First-principles data

unsupported 8-cation-layer (101) slab cleaved from ferroelectric o-Hf$_{0.5}$Zr$_{0.5}$O$_{2}$ (Pca21), polar axis c, Hf and Zr in alternate planes, with 2 H2O taken up on each face per 37 Å² cell / r2SCAN on r2SCAN+rVV10 geometries (remark: not checked against measurements; includes the effect of the field from its faces' net charge; it may have no barrier to the lower form; only metastable) / excess energy per surface area (mean of both faces, relative to the crystal and free H2O at 0 K): 0.471 J/m² / energy relative to the bulk monoclinic (P21/c) phase and free H2O at 0 K: 189.7 meV per cation
unsupported 8-cation-layer (011) slab cleaved from ferroelectric o-HfO$_{2}$ (Pca21), polar axis c, 1×2 cell, with 1 × (F⁻ added on the positive face and O replaced by F on the negative face) per 74 Å² cell / LDA on r2SCAN+rVV10 geometries (remark: not checked against measurements; includes the effect of the field from its faces' net charge) / excess energy per surface area (mean of both faces, relative to the crystal and free HF and H2O at 0 K): 1.502 J/m² / energy relative to the bulk monoclinic (P21/c) phase and free HF and H2O at 0 K: 483.8 meV per cation
unsupported 5-cation-layer (111) slab cleaved from ferroelectric o-ZrO$_{2}$ (Pca21), polar axis c, with 6 H2O taken up on each face per 46 Å² cell / r2SCAN+rVV10 (remark: not checked against measurements; includes the effect of the field from its faces' net charge) / excess energy per surface area (mean of both faces, relative to the crystal and free H2O at 0 K): -0.699 J/m² / energy relative to the bulk monoclinic (P21/c) phase and free H2O at 0 K: -164.8 meV per cation